(2×1)-reconstructed Si(100) surface with each dimer atom capped by one H, surface Si atom (bonded to H and 2 Si, and to O of the adsorbate; 0.1 Å above the adsorbate-free surface's top heavy atom) beside reacted Co(CO)3(NO) (inserted into a surface Si-Si bond), areal coverage of 0.85 per square nanometer by HSE06 ΔSCF on r2SCAN+rVV10 geometries (remark: its lab check passed, but had no case like this; other products may be lower) -> Si 2p3/2 XPS binding energy referred to the vacuum level of the surface before adsorption and calibrated to a single measured peak 104.96 eV, Si 2p3/2 binding energy shift relative to the substrate peak 1.05 eV
dehydrated a-SiO2 surface carrying free OH groups (1.4 per nm²) alongside strained, exposed Si atoms, surface Si atom (bonded to 4 O, and to O of the adsorbate; 1.5 Å below the adsorbate-free surface's top heavy atom) beside intact adsorbed SiMe3(OEt), areal coverage of 0.69 per square nanometer by PBEsol ΔSCF on r2SCAN+rVV10 geometries (remark: its lab check passed, but had no case like this; one small patch, and a learned potential made the glass; the surface is metastable, as it has a lower form) -> Si 2p3/2 XPS binding energy referred to the vacuum level of the surface before adsorption and calibrated to a single measured peak 109.05 eV, Si 2p3/2 binding energy shift relative to the substrate peak 0.48 eV